Calculated properties

| Crystal | Space group | System | Functional | Remark | Result |
|---|---|---|---|---|---|
| Pt adatom on freestanding monolayer 1T-ZrS₂ | - | - | HSE06 | at one charge the adatom has sunk in, nearly as a split interstitial; one charge is never the lowest in HSE06 (negative U); such values missed their lab check | (2+/+) defect level above the top of the valence band 0.50 eV; (2+/+) defect level below the bottom of the conduction band 1.56 eV; vacuum-referenced (+2/+1) charge transition level -6.61 eV |
| monoclinic hafnium oxide | P2₁/c | Nb_Hf–Si_Hf complex, global-minimum configuration found for each charge state | r2SCAN | its two charges lie on unlike sites or axes; not checked against measurements | (0/-) defect level above the top of the valence band 3.64 eV; rate of change with pressure of ET − EV for the (0/-1) level -20 meV/GPa; pressure coefficient of the (0/-1) transition level relative to the conduction band, as depth below the CBM 26 meV/GPa |
| GaAlSb2 | P-4m2 | Pt on Ga's site, an ordered alloy | HSE06 | spin-orbit coupling matters here, and is left out; less sure for a partly filled d or f shell; a charge may not be stable | (-/2-) defect level above the top of the valence band 0.91 eV; (-/2-) defect level below the bottom of the conduction band 0.19 eV |
| additional Y atom in phosphosilicate glass (PSG) containing one P atom for every eight Si atoms | - | ensemble mean over amorphous models, lowest-energy site in each | DD-PBE0 on r²SCAN geometries | not checked against measurements; the glass is a bond-switching model | (3+/+) defect level above the top of the valence band 4.29 eV; (+/0) defect level above the top of the valence band 7.26 eV |
| alpha-quartz SiO2 | P3221 | C on Si's site next to S on O's site, in its lowest form at each charge | r2SCAN | its two charges lie on unlike sites or axes; not checked against measurements | (+/0) defect level above the top of the valence band 1.23 eV; rate of change with pressure of ET − EV for the (+1/0) level -35 meV/GPa; pressure coefficient of the (+1/0) transition level relative to the conduction band, as depth below the CBM 128 meV/GPa |
| diamond cubic silicon | - | As_Si–As_Si complex, net spin moment: 0 μB for charge +2, 1 μB for charge +1 | r2SCAN | the pair isn't bound at some charges; this method missed its lab check | (2+/+) defect level above the top of the valence band 0.25 eV; (2+/+) defect level below the bottom of the conduction band 0.52 eV |
| ordered Hf₀.₅Zr₀.₅O₂ | Pc | Sc_Hf–Hᵢ complex, net spin moment: 0 μB for charge 0, 1 μB for charge -1 | DD-r²SCAN | one charge is never the lowest (negative U); the host itself traps this carrier about as well | (0/-) defect level above the top of the valence band 5.83 eV; (0/-) defect level below the bottom of the conduction band 0.50 eV |
| ordered In₀.₂₅Al₀.₇₅P | P-43m | Ptᵢ, ordered phase of the alloy | HSE06 | a lower state may be missing; spin-orbit coupling matters here, and is left out; less sure for a partly filled d or f shell; the host's gap may be too narrow; this method missed its lab check | (+/0) defect level above the top of the valence band 0.63 eV; (+/0) defect level below the bottom of the conduction band 1.77 eV |
| zinc-blende cadmium telluride | - | Os_Cd, net spin moment: 0 μB for charge +2, 1 μB for charge +1 | r2SCAN | this method missed its lab check | (2+/+) defect level above the top of the valence band 0.33 eV; (2+/+) defect level below the bottom of the conduction band 0.84 eV |
| ordered In₀.₅Al₀.₅P | P-4m2 | Ge_In | HSE06 | a lower state may be missing; this method missed its lab check | (+/0) defect level above the top of the valence band 1.87 eV; (+/0) defect level below the bottom of the conduction band 0.40 eV |
| zinc-blende boron arsenide | - | Sb_B, net spin moment: 1 μB for charge +1, 0 μB for charge 0 | DD-r²SCAN | - | (+/0) defect level above the top of the valence band 1.35 eV; (+/0) defect level below the bottom of the conduction band 0.53 eV |
| theta-alumina | C2/m | Hf_Al–Mg_Al complex, global-minimum configuration found for each charge state | DD-r²SCAN | its two charges lie on unlike sites or axes; not checked against measurements | (0/-) defect level above the top of the valence band 7.38 eV; rate of change with pressure of ET − EV for the (0/-1) level 7 meV/GPa; pressure coefficient of the (0/-1) transition level relative to the conduction band, as depth below the CBM 38 meV/GPa |